Simulation summary

As₁₄Cs₈MoO₄ in C2
functional: r²SCAN+rVV10
rigidity modulus: 4 GPa
Young's modulus E: 10 GPa

zirconium titanium chromium arsenide ZrTiCr₂As₂ in Pmc2₁
functional: r2SCAN meta-GGA
rigidity modulus: 82 GPa
Young's modulus E: 202 GPa